Calculated properties

At the r²SCAN+rVV10 level, SnCd<sub>30</sub>Se<sub>21</sub>S<sub>11</sub> in Cm, No. 8 shows a density of 5.33 g/cm³, an energy above competing phases of 22 meV/atom and a cohesive energy of 2.84 eV/atom.
According to r²SCANh, Ba<sub>7</sub>AgNb<sub>16</sub>O<sub>48</sub> (barium silver niobium oxide) in Pm, No. 6 has a density of 5.61 g/cm³ and an energy above competing phases of 13 meV/atom.
At the DFT-r2SCAN level, PtGe<sub>2</sub>O<sub>6</sub> in Pbcn, No. 60 shows a density of 8.31 g/cm³, an energy above competing phases of 45 meV/atom and a cohesive energy of 4.76 eV/atom.
According to DFT-r2SCAN, Mg<sub>5</sub>Nb<sub>4</sub>O<sub>15</sub> (magnesium niobium oxide) in P1, No. 1 has a density of 4.62 g/cm³, an energy above competing phases of 50 meV/atom and a cohesive energy of 6.15 eV/atom.
At the DFT-r2SCAN level, Au<sub>2</sub>MgGeS<sub>4</sub> in I-42m, No. 121 shows a density of 5.84 g/cm³, an energy above competing phases of 174 meV/atom and a cohesive energy of 3.49 eV/atom.
According to DFT-r2SCAN, MgAl2O4 in R3m has a density of 3.56 g/cm³, an energy above competing phases of 27 meV/atom and a cohesive energy of 6.12 eV/atom. Measurements on MgAl2O4 (Fd-3m) find a cohesive energy of 6.101 eV per atom. Measurements on MgAl2O4 (spinel, Fd-3m) find a density of 3.58 g/cm³.
At the DFT-r2SCAN level, the Lu-Ni compound LuNi<sub>3</sub> in P-4m2, No. 115 shows a density of 10.79 g/cm³, an energy above competing phases of 48 meV/atom, a cohesive energy of 4.93 eV/atom and a states at Fermi level of 0.76 per eV per atom.
At the DFT-r2SCAN level, the Ca-Fe-Ni compound CaFe<sub>2</sub>Ni<sub>3</sub> in P6/mmm, No. 191 shows a density of 6.39 g/cm³, an energy above competing phases of 31 meV/atom, a cohesive energy of 4.31 eV/atom and a states at Fermi level of 0.37 per eV per atom.
At the DFT-r2SCAN level, Y<sub>3</sub>InS<sub>6</sub> (yttrium indium sulfide) in Ia-3, No. 206 shows a density of 3.81 g/cm³, an energy above competing phases of 38 meV/atom and a cohesive energy of 5.21 eV/atom.
At the r²SCAN+U level, WO3 in I41md shows a density of 5.62 g/cm³. Measurements on WO3 (monoclinic, P21/c) find a density of 7.2 g/cm³.
According to DFT-r2SCAN, PbB2O4 in Ama2 has a density of 6.97 g/cm³, an energy above competing phases of 91 meV/atom and a cohesive energy of 5.97 eV/atom. Measurements on PbB2O4 (phase not stated) find a density of 5.598 g/cm³ (293 K, anhydrous).
At the DFT-r2SCAN level, TaW<sub>2</sub>B<sub>2</sub> (tantalum tungsten boride) in P4/mbm, No. 127 shows a density of 16.02 g/cm³, an energy above competing phases of 126 meV/atom, a cohesive energy of 7.65 eV/atom and a states at Fermi level of 0.45 per eV per atom.
At the r²SCAN+rVV10 level, NaSn<sub>2</sub>Sb<sub>2</sub> (sodium tin antimonide) in R-3m, No. 166 shows a density of 5.54 g/cm³, a cohesive energy of 2.93 eV/atom and a states at Fermi level of 0.452 per eV per atom.
According to DFT-r2SCAN, Cu<sub>2</sub>Li<sub>4</sub>SbAsS<sub>8</sub> in P-4, No. 81 has a density of 3.12 g/cm³, an energy above competing phases of 14 meV/atom and a cohesive energy of 3.44 eV/atom.
At the DFT-r2SCAN level, WSnNaCs<sub>4</sub>O<sub>3</sub>F<sub>9</sub> in R3m, No. 160 shows a density of 5.10 g/cm³, an energy above competing phases of 5 meV/atom and a cohesive energy of 4.52 eV/atom.
At the rev-vdW-DF2 level, SbO<sub>5</sub>N in P2<sub>1</sub>/c, No. 14 shows a density of 3.78 g/cm³ and an energy above competing phases of 29 meV/atom.